Within r²SCAN, FeNi₁₂Al₃ [P4/mmm] is found to have a mean Bader charge (Fe) of 0.53 e, a mean Bader charge (Ni) of -0.56 e and a mean Bader charge (Al) of 2.04 e.

Within r²SCAN, Mo₂FePt [P4/mmm] is found to have a mean Bader charge (Mo) of 0.50 e, a mean Bader charge (Fe) of -0.19 e and a mean Bader charge (Pt) of -0.81 e.

Sr₆Sb₂AsP [P2₁/c] was studied in r2SCAN+rVV10, where its mean Bader charge (Sr) equals 1.40 e, its mean Bader charge (Sb) equals -2.09 e, its mean Bader charge (As) equals -2.09 e and its mean Bader charge (P) equals -2.12 e.

C₁₅H₁₇F₂NO₂ [P2₁] was studied in r2SCAN+rVV10, where its mean Bader charge (C) equals 0.24 e, its mean Bader charge (H) equals 0.07 e, its mean Bader charge (O) equals -1.15 e, its mean Bader charge (N) equals -1.10 e and its mean Bader charge (F) equals -0.69 e.

TiMn₂Rh₃ [P4/mmm] was studied in r²SCAN, where its mean Bader charge (Ti) equals 1.53 e, its mean Bader charge (Mn) equals 0.78 e and its mean Bader charge (Rh) equals -1.03 e.

Within r²SCAN, GdAmV₂O₈ [I4̄m2] is found to have a mean Bader charge (Gd) of 2.26 e, a mean Bader charge (Am) of 2.23 e, a mean Bader charge (V) of 2.26 e and a mean Bader charge (O) of -1.13 e.

RaCdF₄ [Cmc2₁] was studied in r²SCAN, where its mean Bader charge (Ra) equals 1.78 e, its mean Bader charge (Cd) equals 1.48 e and its mean Bader charge (F) equals -0.82 e.

C9H7NS2 [P21/c] was studied in r2SCAN+rVV10, where its mean Bader charge (C) equals 0.01 e, its mean Bader charge (H) equals 0.13 e, its mean Bader charge (N) equals -1.32 e and its mean Bader charge (S) equals 0.15 e.